When Ca$_4$RhAg$_2$ (space group R-3m) is calculated with r2SCAN, the ε$_2$^inter(0.5 eV) is 80, the ε$_2$^inter(0.75 eV) is 75, the ε$_2$^inter(1 eV) is 33, the ε$_2$^inter(1.25 eV) is 17, the ε$_2$^inter(1.5 eV) is 15 and the ε$_2$^inter(2 eV) is 11.
We ran r2SCAN on Ti$_2$Pd$_4$Cu$_3$ (space group C2/m) and found that its ε$_2$^inter(0.5 eV) is 49, its ε$_2$^inter(0.75 eV) is 30, its ε$_2$^inter(1 eV) is 28, its ε$_2$^inter(1.25 eV) is 34, its ε$_2$^inter(1.5 eV) is 32 and its ε$_2$^inter(2 eV) is 25.
We ran r2SCAN on LaMg$_2$N$_2$ (space group P-3m1) and found that its ε$_2$^inter(0.5 eV) is 0.00, its ε$_2$^inter(0.75 eV) is 0.00, its ε$_2$^inter(1 eV) is 0.04, its ε$_2$^inter(1.25 eV) is 1.3, its ε$_2$^inter(1.5 eV) is 1.8 and its ε$_2$^inter(2 eV) is 1.0.
When Ti$_8$Au$_2$C$_3$N$_3$ (space group P-3m1) is calculated with r2SCAN, the ε$_2$^inter(0.5 eV) is 78, the ε$_2$^inter(0.75 eV) is 75, the ε$_2$^inter(1 eV) is 52, the ε$_2$^inter(1.25 eV) is 45, the ε$_2$^inter(1.5 eV) is 27 and the ε$_2$^inter(2 eV) is 19.
We ran r2SCAN+rVV10 on La$_4$SeBr$_5$ (space group C2/m) and found that its ε$_2$^inter(3 eV) is 2.8 and its ε$_2$^inter(5 eV) is 1.1.
We ran r2SCAN on ScRh$_5$Zn$_4$ (space group P4/mmm) and found that its ε$_2$^inter(3 eV) is 12 and its ε$_2$^inter(5 eV) is 8.6.
When Ba$_3$Pd$_9$Sn$_2$ (space group Immm) is calculated with r2SCAN, the ε$_2$^inter(3 eV) is 10 and the ε$_2$^inter(5 eV) is 4.6.
When PdIn2 (space group I4/mcm) is calculated with r2SCAN, the ε$_2$^inter(0.5 eV) is 98, the ε$_2$^inter(0.75 eV) is 61, the ε$_2$^inter(1 eV) is 42, the ε$_2$^inter(1.25 eV) is 27, the ε$_2$^inter(1.5 eV) is 19 and the ε$_2$^inter(2 eV) is 10.
When Tb$_5$Tl$_3$ (space group P6$_3$/mcm) is calculated with r2SCAN, the ε$_2$^inter(3 eV) is 8.0 and the ε$_2$^inter(5 eV) is 9.4.
We ran r2SCAN on La$_2$PdCu$_3$Ge$_4$ (space group P-4m2) and found that its ε$_2$^inter(0.5 eV) is 77, its ε$_2$^inter(0.75 eV) is 37, its ε$_2$^inter(1 eV) is 29, its ε$_2$^inter(1.25 eV) is 20, its ε$_2$^inter(1.5 eV) is 18 and its ε$_2$^inter(2 eV) is 17.
When Mg4Zn3 (space group P6/mmm) is calculated with r2SCAN, the ε$_2$^inter(0.5 eV) is 116, the ε$_2$^inter(0.75 eV) is 98, the ε$_2$^inter(1 eV) is 71, the ε$_2$^inter(1.25 eV) is 49, the ε$_2$^inter(1.5 eV) is 42 and the ε$_2$^inter(2 eV) is 21.
We ran r2SCAN on Pd$_3$Au$_4$Zn$_2$ (space group Immm) and found that its ε$_2$^inter(3 eV) is 9.0 and its ε$_2$^inter(5 eV) is 5.2.
We ran r2SCAN on NiSnS (space group P2$_1$3) and found that its ε$_2$^inter(3 eV) is 17 and its ε$_2$^inter(5 eV) is 10.
When PrAsS (space group Pnma) is calculated with r2SCAN, the ε$_2$^inter(3 eV) is 9.1 and the ε$_2$^inter(5 eV) is 11.
We ran r2SCAN on HfTiAs$_2$ (space group P-6m2) and found that its ε$_2$^inter(3 eV) is 13 and its ε$_2$^inter(5 eV) is 9.0.
We ran r2SCAN on Ni5Si2 (space group C2/c) and found that its ε$_2$^inter(0.5 eV) is 77, its ε$_2$^inter(0.75 eV) is 46, its ε$_2$^inter(1 eV) is 36, its ε$_2$^inter(1.25 eV) is 26, its ε$_2$^inter(1.5 eV) is 22 and its ε$_2$^inter(2 eV) is 15.
We ran r2SCAN on BaTiRuP$_2$ (space group I-4m2) and found that its ε$_2$^inter(3 eV) is 11 and its ε$_2$^inter(5 eV) is 8.7.
We ran r2SCAN on Ti2V3Mn (space group R-3m) and found that its ε$_2$^inter(0.5 eV) is 75, its ε$_2$^inter(0.75 eV) is 57, its ε$_2$^inter(1 eV) is 40, its ε$_2$^inter(1.25 eV) is 39, its ε$_2$^inter(1.5 eV) is 39 and its ε$_2$^inter(2 eV) is 38.
When In$_4$Bi$_5$ (space group C2/m) is calculated with r2SCAN+rVV10, the ε$_2$^inter(3 eV) is 3.3 and the ε$_2$^inter(5 eV) is 2.0.
When Ba$_2$Au$_5$Ga$_3$ (space group P-4m2) is calculated with r2SCAN, the ε$_2$^inter(0.5 eV) is 47, the ε$_2$^inter(0.75 eV) is 43, the ε$_2$^inter(1 eV) is 38, the ε$_2$^inter(1.25 eV) is 32, the ε$_2$^inter(1.5 eV) is 32 and the ε$_2$^inter(2 eV) is 15.
We ran r2SCAN on Y$_5$Ge$_2$B$_8$ (space group P4/mbm) and found that its ε$_2$^inter(3 eV) is 11 and its ε$_2$^inter(5 eV) is 8.9.
We ran r2SCAN on CsCl-type ScZn and found that its ε$_2$^inter(3 eV) is 13 and its ε$_2$^inter(5 eV) is 7.8.
We ran r2SCAN+rVV10 on Sr$_2$ScZrAs$_4$ (space group P2/m) and found that its ε$_2$^inter(3 eV) is 5.1 and its ε$_2$^inter(5 eV) is 9.7.
We ran r2SCAN+rVV10 on RbAg$_2$Br$_4$ (space group P4$_2$/mmc) and found that its ε$_2$^inter(0.5 eV) is 0.06, its ε$_2$^inter(0.75 eV) is 0.00, its ε$_2$^inter(1 eV) is 0.00, its ε$_2$^inter(1.25 eV) is 0.01, its ε$_2$^inter(1.5 eV) is 0.06 and its ε$_2$^inter(2 eV) is 2.6.
We ran r2SCAN+U on cubic CuRh$_2$O$_4$ and found that its ε$_2$^inter(0.5 eV) is 7.6, its ε$_2$^inter(0.75 eV) is 8.3, its ε$_2$^inter(1 eV) is 3.6, its ε$_2$^inter(1.25 eV) is 3.8, its ε$_2$^inter(1.5 eV) is 1.7 and its ε$_2$^inter(2 eV) is 4.2.
We ran r2SCAN on Ca2AuZnSn2 (space group P-6m2) and found that its ε$_2$^inter(3 eV) is 8.6 and its ε$_2$^inter(5 eV) is 5.7.
We ran r2SCAN on Ta2NbB4 (space group Immm) and found that its ε$_2$^inter(3 eV) is 15 and its ε$_2$^inter(5 eV) is 12.
When LaPt$_2$Si$_2$ (space group P4/nmm) is calculated with r2SCAN, the ε$_2$^inter(3 eV) is 12 and the ε$_2$^inter(5 eV) is 9.1.
We ran r2SCAN on Rh$_2$IrAl$_3$ (space group P4/mmm) and found that its ε$_2$^inter(3 eV) is 12 and its ε$_2$^inter(5 eV) is 5.9.
We ran r2SCAN on Y$_2$Cu$_3$Au (space group Fmmm) and found that its ε$_2$^inter(3 eV) is 9.0 and its ε$_2$^inter(5 eV) is 4.0.
We ran r2SCAN on TiV$_5$Mo$_6$ (space group Immm) and found that its ε$_2$^inter(0.5 eV) is 75, its ε$_2$^inter(0.75 eV) is 42, its ε$_2$^inter(1 eV) is 28, its ε$_2$^inter(1.25 eV) is 26, its ε$_2$^inter(1.5 eV) is 27 and its ε$_2$^inter(2 eV) is 27.
We ran r2SCAN on BaAu$_2$ZnAl (space group I-4m2) and found that its ε$_2$^inter(3 eV) is 6.8 and its ε$_2$^inter(5 eV) is 5.1.